Computed values

r²SCAN+rVV10 run on perovskite KNbO3, (111) film at -2% biaxial strain, space group R3m, pseudocubic axes a ≤ b ≤ c (remark: not checked against measurements) finished: average polar shift of Nb in the a direction = 0.096 Å, site-averaged Nb polar displacement δb = 0.096 Å, avg. Nb polar shift ∥ c = 0.096 Å